Simulation summary

formula, space group, theory, net magnetization [μ_B/atom]
hexagonal strontium zinc fluoride (Sr4Zn3F14), "P-62m, #189", r²SCAN, 0.0